Calculated properties

At the r2SCAN+rVV10 level, a surface O atom (bonded to H and 2 La, and to Al of the adsorbate; donating an H bond to O; 0.2 Å above the adsorbate-free surface's top heavy atom) beside the adsorbed product of the step O-AlEt2* + H2O → O-AlEt(OH)* + C2H6 (earlier: AlEt3 monomer binds at O-H and loses Et as C2H6) on hydroxylated (0001) surface of hexagonal La2O3 with 10.0 OH groups per nm² (coverage 0.83 × 10¹⁴ cm⁻²) (remark: one of several forms of this termination; the surface is metastable, as it has a lower form; the product may have lower forms) shows a bond length O-H of 0.98 Å, a shortest bond length O-La of 2.59 Å, a longest bond length O-La of 2.90 Å, a bond length O-Al (to the adsorbate) of 1.79 Å and a hydrogen-bond length from H to its acceptor (donated to O) of 1.88 Å.
At the r2SCAN+rVV10 level, a surface O atom (bonded to H and Zn, and to In of the adsorbate; donating an H bond to O; 0.6 Å above the adsorbate-free surface's top heavy atom) beside the adsorbed product of the step O-InEt2* + H2O → O-InEt(OH)* + C2H6 (earlier: InEt3 binds at O-H and loses Et as C2H6) on hydroxylated (0001) surface of wurtzite ZnO with 5.6 bridging OH groups per nm² (coverage 0.92 × 10¹⁴ cm⁻²) (remark: the slab has an unscreened polarization field; the product may have lower forms) shows a bond length O-H of 0.97 Å, a bond length O-Zn of 1.99 Å, a bond length O-In (to the adsorbate) of 2.16 Å and a hydrogen-bond length from H to its acceptor (donated to O) of 2.23 Å.
At the r2SCAN+rVV10 level, an O atom (bonded to H and C) of intact adsorbed acetylacetone (enol) on bare Si0.5Ge0.5(100), with buckled dimers (p(2×2)) (coverage 0.82 per nm²) (remark: one random arrangement of the alloy) shows a bond length O-H of 0.97 Å, a bond length O-C of 1.43 Å and a height above the adsorbate-free surface's top heavy atom of 1.7 Å.
At the r2SCAN+rVV10 level, a surface O atom (bonded to H and Si, and to Al of the adsorbate; 0.1 Å below the adsorbate-free surface's top heavy atom) beside the adsorbed product of the step O-AlEt2* + O3 → O-AlEt(OOOEt)* (earlier: AlEt3 monomer binds at O-H and loses Et as C2H6) on (101) face of alpha-cristobalite SiO2 carrying 4.9 hydroxyls per square nanometre as single silanols (coverage 0.61 × 10¹⁴ cm⁻²) (remark: the product may have lower forms) shows a bond length O-H of 0.97 Å, a bond length O-Si of 1.69 Å and a bond length O-Al (to the adsorbate) of 1.96 Å.